First-principles data

Compound	Symmetry	Method	γ_surf [J/m^2]
PrRhGe(001) surface	#129	DFT-r2SCAN	0.52